DFT results

Ba1 O6 Ta2(100) surface (space group Pbam, #55), 6.1 Å thick by PBEsol => ionization energy 5.69 eV
2H-SnS2 (space group P-3m1), sheet, 2 layers by PBE+D2 => ionization energy 6.73 eV; vs experimental value: SnS2 (P-3m1): ionisation energy 6.54 eV
Mo1 Se2, 2D sheet by PW91 => ionization energy 5.55 eV
ordered Ga0.5Al0.5As(11-20) surface (space group P3m1, #156), 4.0 Å thick by HSE06 => ionization energy 6.09 eV
Se1 Te1 W1 (space group P-3m1, #164), 2D sheet, 1L nanosheet by rev-vdW-DF2 (remark: doubtful) => ionization energy 4.81 eV
Cs1 F6 Sb1(11-20) surface (space group R-3, #148), 8.2 Å thick by HSE06@PBE => ionization energy 11.40 eV
Bi1 Sb1 Te3 (space group R3m, #160), 2D sheet, 1L nanosheet by HSE06@PBE (remark: doubtful) => ionization energy 5.24 eV
rutile GeO2(101) surface, 9.7 Å thick by r2SCAN => ionization energy 7.67 eV
alpha-ZnP2(001) surface, 9.2 Å thick by PW91 => ionization energy 5.07 eV
Cs3K2Cl5 (space group P4/mmm), (110) surface, 8.6 Å film by PBE => ionization energy 5.33 eV
ordered Mg0.5Zn0.5O(110) surface (space group P4/mmm, #123), 12.6 Å thick by PBE+U => ionization energy 4.61 eV
diamond (C), (110) facet, 18.9 Å film with H-terminated surfaces by HSE06@PBE => ionization energy 3.47 eV
Cd2 Hg1 Se1 Te2(11-20) surface (space group P3m1, #156), 6.8 Å thick by SCAN => ionization energy 5.45 eV
CdCl2 (space group R-3m), sheet, 2 layers by r2SCAN+D3(BJ) => ionization energy 8.35 eV
chalcopyrite MgGeAs2(110) surface, 6.3 Å thick by PBEsol => ionization energy 5.12 eV
InGaNSb (space group P3m1), (11-20) surface, 3.9 Å film by PBE => ionization energy 4.74 eV
As2 Ga1 In2 N1(100) surface (space group Imm2, #44), 5.9 Å thick by WC => ionization energy 4.83 eV
Ba1 Cd1 F1 P1(100) surface (space group P4/nmm, #129), 4.3 Å thick by HSE06@PBE => ionization energy 4.11 eV
MoSeTe (space group R3m), sheet, 1 layer by PBE+D3(BJ) (remark: doubtful) => ionization energy 4.74 eV
galena (PbS) (space group Fm-3m), (001) surface, 8.9 Å film by vdW-DF-C09 => ionization energy 4.57 eV; vs experimental value: PbS (Fm-3m): ionisation energy 5 eV (photoemission threshold)
ordered AlSe0.5S0.5, Bi atom occupying a S lattice site in a sheet, site fraction 1/8 by PBEsol (remark: doubtful) => ionization energy 5.41 eV
ordered ZnSe0.5S0.5(11-20) surface (space group P3m1, #156), 5.8 Å thick by PBE0+D3(BJ)-ATM => ionization energy 7.01 eV
Li2ScBiS4 (space group C2/m), (010) surface, 7.6 Å film by SCAN => ionization energy 5.87 eV
In2 S1 Te2(010) surface (space group Cm, #8), 6.4 Å thick by PBE => ionization energy 5.33 eV
WTe2, sheet by PBEsol+SOC => ionization energy 4.48 eV
MgHgSeTe (space group R3m), (11-20) surface, 4.4 Å film by r2SCAN => ionization energy 5.87 eV
S1 Sb2 Te2 (space group R3m, #160), 2D sheet, 1L nanosheet by r2SCAN+rVV10 (remark: doubtful) => ionization energy 5.87 eV
Lu4S5O (space group C2), (100) surface, 4.9 Å film by r2SCAN => ionization energy 5.59 eV
ordered PbS0.5Se0.5(100) surface (space group Pmmn, #59), 8.6 Å thick by PBE => ionization energy 4.69 eV
ordered Mg0.5Zn0.5Cl2 (space group C2/m, #12), 2D sheet, 1L nanosheet by PBE+D3 => ionization energy 8.01 eV
Ca1 Hf1 N1 P1(11-20) surface (space group R3m, #160), 7.0 Å thick by LDA => ionization energy 3.81 eV
wurtzite InSb(10-10) surface, 15.9 Å thick by r2SCAN => ionization energy 4.70 eV; vs experimental value: InSb (F-43m): ionisation energy 4.77 eV (photothreshold)